Calculated properties

When the reaction O-H* + SnBr4 → O-SnBr3* + HBr (first ligand exchange) on hydroxyl-terminated β-Ga2O3(010), 5.8 terminal OH and 5.8 bridging OH per nm² (A = 1.37 nm² per surface cell) is calculated with r²SCAN+rVV10, the length of the new Sn-O bond in the product is 1.96 Å. When the reaction SnCl4 → SnCl3* + Cl* on amorphous HfO2 with 6.7 OH per nm² (1.19 nm² cell) is calculated with r²SCAN+rVV10 (remark: one patch of a glass that a learned potential made), the length of the new Sn-O bond in the product is 2.01 Å and the length of the new Cl-Hf bond in the product is 2.58 Å. We ran r²SCAN+rVV10 on the etch step (*O)2SnF2 + H2O(g) → (*O)SnF2(OH) + *OH (H2O breaking the Sn-O back bond; once the site has reacted with 1 HF; Sn in place of the reacting Si atom; the site also has a dative bond to *OH) on (101)-oriented α-cristobalite SiO2 with 4.9 single surface silanol groups per square nanometer (simulation cell of 1.63 nm²) and found that its length of the new Sn-O bond in the product is 1.96 Å and its length of the new O-H bond in the product is 0.98 Å. We ran r²SCAN+rVV10 on the reaction (O)2Sn(NMe2)2* + H2O → (O)2Sn(NMe2)(OH)* + HNMe2 (co-reactant's ligand exchange; following O-H* + Sn(NMe2)4 → O-Sn(NMe2)3* + HNMe2 and then O-H* + O-Sn(NMe2)3* → (O)2Sn(NMe2)2* + HNMe2; the grafted Sn is bonded to two O of the surface) on hydroxylated (110) face of rutile SnO2 with 4.7 terminal OH and 4.7 bridging OH per nm² (A = 1.29 nm² per surface cell) (remark: sensitive to the slab's thickness; the starting fragment isn't quite the equation's) and found that its length of the new Sn-O bond in the product is 1.95 Å.